[PBE0-D3(BJ)/SMD//B3LYP-D4] H3PO4-aided attack of water that breaks the Ge–Ge bond of the Ge cluster model GeH(GeH3)(OH)-GeH3 in the aqueous phase, direct mechanism with no adduct intermediate, 3 additional explicit waters, etchant concentration 1 mol/L (remark: this method missed its lab check; ωB97M-V's barriers for Ge and SiGe are far above those from measured etch rates): Gibbs energy barrier at 25 °C (largest rise from the reactants or any minimum reached first) = 145.8 kJ/mol, log10 of the Eyring rate per bond in s⁻¹ (25 °C, 1 mol/L of etchant) = -12.8
[PBE0-D3(BJ)/SMD//B3LYP-D4] Si-H scission by HF2⁻ (aq., Si(OSiH3)(SiH3)2-H cluster for native Si oxide), extra explicit waters: 3, etchant: 1 M, mechanism: associative (remark: this method missed its lab check): Gibbs energy barrier at 25 °C (largest rise from the reactants or any minimum reached first) = 67.7 kJ/mol, log10 of the Eyring rate per bond in s⁻¹ (25 °C, 1 mol/L of etchant) = 0.9
[LC-ωPBE-D3(BJ)/SMD//B3LYP-D4] hydrolytic Si–N bond cleavage in the silicon nitride model cluster Si(NHSiH3)2F–NHSiH3 by water with CH₃COOH assistance in the aqueous phase, extra explicit waters: 3, etchant: 1 M, mechanism: associative (remark: this method missed its lab check; ωB97M-V's Si-N barriers are far below those from measured etch rates): Gibbs energy barrier at 25 °C (largest rise from the reactants or any minimum reached first) = 44.7 kJ/mol, log10 of the Eyring rate per bond in s⁻¹ (25 °C, 1 mol/L of etchant) = 5.0
[PBE0-D3(BJ)/SMD//B3LYP-D4] aqueous cleavage of the Si-H bond of Si(OSiH3)2(SiH3)-H (a cluster model of silicon's native oxide) by HF with H3O⁺, 3 more waters included explicitly, 1 mol dm⁻³ etchant with its components already associated, proceeds associatively (remark: this method missed its lab check): Gibbs energy barrier at 25 °C (largest rise from the reactants or any minimum reached first) = 81.5 kJ/mol, log10 of the Eyring rate per bond in s⁻¹ (25 °C, 1 mol/L of preassociated etchant) = -1.5
[PBE0-D3(BJ)/SMD//B3LYP-D4] the aqueous oxidation of the Si-C bond of Si(OH)2F-CH2SiH3 (a cluster model of SiC or SiCO) by H2O2, 3 further explicit waters, etchant at 1 mol/L, multistep oxidation (remark: this method missed its lab check): Gibbs energy barrier at 25 °C (largest rise from the reactants or any minimum reached first) = 128.8 kJ/mol, log10 of the Eyring rate per bond in s⁻¹ (25 °C, 1 mol/L of etchant) = -9.8
[ωB97M-V/SMD//B3LYP-D4] combined attack of HF and H3O⁺ on a Ge(SiH3)3-OH cluster representing SiGe with Ge–O bond rupture in aqueous medium, 3 extra explicit H2O, preassociated etchant at 1 mol/L, alternative to the lowest path found, direct route, no adduct (remark: this method missed its lab check; rough, as a constrained structure stands in for a saddle): Gibbs energy barrier at 25 °C (largest rise from the reactants or any minimum reached first) = 32.0 kJ/mol
[ωB97M-V/C-PCM//B3LYP-D4] reaction of the HF2⁻ anion with GeH2(SiH3)–SiH3 (model compound for SiGe) that cleaves the Ge–Si linkage in water, no further explicit waters, etchant at 1 mol/L, an alternative to the lowest path found, associative path (remark: this method missed its lab check; with so few waters the barrier may be far off; ωB97M-V's barriers for Ge and SiGe are far above those from measured etch rates): Gibbs energy barrier at 25 °C (largest rise from the reactants or any minimum reached first) = 145.9 kJ/mol
[r²SCAN-D4/SMD//B3LYP-D4] H2F3⁻ pathway for Si–N cleavage of the SiO_xN_y model cluster Si(OSiH3)(NH2)2-NHSiH3 in water, extra explicit waters: 3, etchant: 1 M, mechanism: associative (remark: this method missed its lab check; probably overstates the barrier, as another protonated group would leave first; ωB97M-V's Si-N barriers are far below those from measured etch rates): Gibbs energy barrier at 25 °C (largest rise from the reactants or any minimum reached first) = 55.7 kJ/mol, log10 of the Eyring rate per bond in s⁻¹ (25 °C, 1 mol/L of etchant) = 3.0
[ωB97M-V/SMD//B3LYP-D4] Ge-O hydrolysis step in acidic wet etching of GeO2 (modeled by the Ge(OH)3-OGe(OH)3 cluster) with aqueous H3O⁺, no further explicit waters, etchant at 1 mol/L, associative path (remark: this method missed its lab check; with so few waters the barrier may be far off): Gibbs energy barrier at 25 °C (largest rise from the reactants or any minimum reached first) = 56.6 kJ/mol, log10 of the Eyring rate per bond in s⁻¹ (25 °C, 1 mol/L of etchant) = 2.9, log10 of the second-order Eyring rate constant per bond in L mol⁻¹ s⁻¹ (25 °C, dilute limit) = 6.4
[LC-ωPBE-D3(BJ)/SMD//B3LYP-D4] the aqueous oxidation of the Si-Ge bond of Si(GeH3)(OH)2-GeH3 (a cluster model of SiGe) by H2SO5, 3 further explicit waters, etchant at 1 mol/L, its parts already together, multistep oxidation (remark: this method missed its lab check; ωB97M-V's barriers for Ge and SiGe are far above those from measured etch rates): Gibbs energy barrier at 25 °C (largest rise from the reactants or any minimum reached first) = 89.6 kJ/mol, log10 of the Eyring rate per bond in s⁻¹ (25 °C, 1 mol/L of preassociated etchant) = -2.9
[DLPNO-CCSD(T)/CBS//B3LYP-D4 plus ωB97M-V/SMD solvation] the aqueous oxidation of the Si-H bond of Si(SiH3)2F-H (a cluster model of silicon) by H2O2 with F⁻, 3 further explicit waters, etchant at 1 mol/L, its parts already together, multistep oxidation (remark: this method missed its lab check): Gibbs energy barrier at 25 °C (largest rise from the reactants or any minimum reached first, even off the path) = 73.5 kJ/mol, log10 of the Eyring rate per bond in s⁻¹ (25 °C, 1 mol/L of preassociated etchant) = -0.1
[PBE0-D3(BJ)/SMD//B3LYP-D4] aqueous cleavage of the Si-H bond of Si(OSiH3)(SiH3)2-H (a cluster model of silicon's native oxide) by acid hydrolysis with H3O⁺, 3 additional explicit H₂O, etchant at 1 mol L⁻¹, alternative pathway (associative) rather than the lowest found (remark: this method missed its lab check; a structure keeps a stray imaginary mode; probably too high, as the hydronium must stay beside the bond): Gibbs energy barrier at 25 °C (largest rise from the reactants or any minimum reached first) = 127.0 kJ/mol